Simulation summary

compound	space group	method	computed band gap [eV]
Pd4CaCs7I24	Cm, no. 8	HSEsol	0.0